Calculated properties

formula & space group & method & result \\
\hline
Pd$_2$PaGe$_2$ & #139 & r²SCAN & enthalpy of formation -0.6 eV atom⁻¹ \\
InK$_2$CsP$_2$ & #72 & HSE & calculated bandgap energy 1.4 eV \\